DFT results

- MnCu2 (space group P-3m1, No. 164), (0001) face, slab thickness = 18.7 Å: DFT (LDA) (remark: doubtful) WF 5.43 eV
- HfTaN2 (space group P-6m2, No. 187), (11-20) face, slab thickness = 9.0 Å: DFT (LDA) N(E) within ~0.2 eV of E_F 0.479 states/eV per atom